Computed values

crystal & symmetry & case & functional & acceptor transition level of the dopant relative to the valence-band maximum [eV] & deepest defect transition level, from the nearer of the VBM and CBM [eV] \\
\hline
wurtzite BeTe & P63mc & Sb on Te's site & r²SCAN, against HSE06's band edges & 0.28 & 0.28 \\